DFT results

According to transition-state theory on rev-vdW-DF2//r²SCAN+rVV10, MoO2Cl2 adsorbed on a full inhibitor layer of aniline (bound by aniline + OH* → C6H6N* + H2O; 3.4 per nm²), less one molecule per cell, on amorphous SiO2 with 4.1×10¹⁴ OH/cm² (1.45 nm² cell, gas at 10 Pa) (remark: not checked against measurements; one patch of a glass that a learned potential made; the slab has a lower form; with estimated vibrations) has a log10 of the equilibrium fractional coverage of the molecular (non-dissociated) precursor state at 400 °C, ignoring its reactions of -9.9.
According to transition-state theory on rev-vdW-DF2//r²SCAN+rVV10, MoO2Cl2 adsorbed on a full inhibitor layer of diethyl sulfide (bound by Et2S → C2H5S* + C2H5*; 2.2 per nm²) on clean TiN(100) surface (1.78 nm² cell, gas at 10 Pa) (remark: not checked against measurements; with estimated vibrations) has a log10 of the equilibrium fractional coverage of the molecular (non-dissociated) precursor state at 400 °C, ignoring its reactions of 0.0.
According to transition-state theory on optB88-vdW//r²SCAN+rVV10, (cyclopentadienyl)tris(dimethylamido)hafnium adsorbed on a full inhibitor layer of trimethoxy(propyl)silane (bound by Si(nPr)(OMe)3 → SiC5H13O2* + CH2O* + ½ H2; 2.0 per nm²), less one molecule per cell, on bare W(110) (1.48 nm² cell, gas at 10 Pa) (remark: not checked against measurements; the reference layer relaxed to a lower form; with estimated vibrations) has a log10 of the equilibrium fractional coverage of the molecular (non-dissociated) precursor state at 250 °C, ignoring its reactions of -3.2.
According to transition-state theory on r²SCAN+rVV10, RuO4 adsorbed on a full inhibitor layer of pyridine (bound by pyridine → pyridine*; 2.5 per nm²) on clean Ru(0001) surface (1.57 nm² cell, gas at 10 Pa) (remark: not checked against measurements; with estimated vibrations) has a log10 of the equilibrium fractional coverage of the molecular (non-dissociated) precursor state at 250 °C, ignoring its reactions of 0.0.
At the transition-state theory on r²SCAN+rVV10 level, PCl3 adsorbed on H-covered Si0.5Ge0.5(100)-(2×1) in which both atoms of every dimer carry one H each (1.22 nm² cell, gas at 10 Pa) (remark: not checked against measurements; one random arrangement of the alloy) shows a log10 of the equilibrium fractional coverage of the molecular (non-dissociated) precursor state at 250 °C, ignoring its reactions of -9.4.
According to transition-state theory on rev-vdW-DF2//r²SCAN+rVV10, bis(ethylbenzene)molybdenum adsorbed on a full inhibitor layer of 3-hexyne (bound by hexyne → C6H9* + ½ H2; 3.3 per nm²) on clean Mo(110) surface (1.54 nm² cell, gas at 10 Pa) (remark: not checked against measurements; a structure isn't fully relaxed; with estimated vibrations) has a log10 of the equilibrium fractional coverage of the molecular (non-dissociated) precursor state at 250 °C, ignoring its reactions of -8.4.
According to transition-state theory on HSE06-D3(BJ)//r²SCAN+rVV10, FC6H4NH2 adsorbed on amorphous Si3N4 with 4.3 NH2 and 4.3 NH per nm² (1.16 nm² cell, gas at 10 Pa) (remark: not checked against measurements; one patch of a glass that a learned potential made; the reference surface relaxed to a lower form; the slab has a lower form) has a log10 of the equilibrium fractional coverage of the molecular (non-dissociated) precursor state at 250 °C, ignoring its reactions of -4.7.
According to transition-state theory on ωB97M-V//r²SCAN+rVV10, tricarbonyl(cycloheptatriene)molybdenum adsorbed on a full inhibitor layer of aniline (bound by aniline + OH* → C6H6N* + H2O; 4.5 per nm²), less one molecule per cell, on amorphous Al2O3 with 7.2 OH per nm² (1.11 nm² cell, gas at 10 Pa) (remark: not checked against measurements; one patch of a glass that a learned potential made; the slab has a lower form; with estimated vibrations) has a log10 of the equilibrium fractional coverage of the molecular (non-dissociated) precursor state at 250 °C, ignoring its reactions of -7.3.
According to transition-state theory on rev-vdW-DF2//r²SCAN+rVV10, tetrakis(dimethylamido)hafnium adsorbed on a full inhibitor layer of hexanethiol (bound by HexSH + OH* → C6H13S* + H2O; 4.2 per nm²), less one molecule per cell, on amorphous HfO2 with 6.7×10¹⁴ OH/cm² (1.19 nm² cell, gas at 10 Pa) (remark: not checked against measurements; one patch of a glass that a learned potential made; the reference layer relaxed to a lower form; with estimated vibrations) has a log10 of the equilibrium fractional coverage of the molecular (non-dissociated) precursor state at 250 °C, ignoring its reactions of -9.4.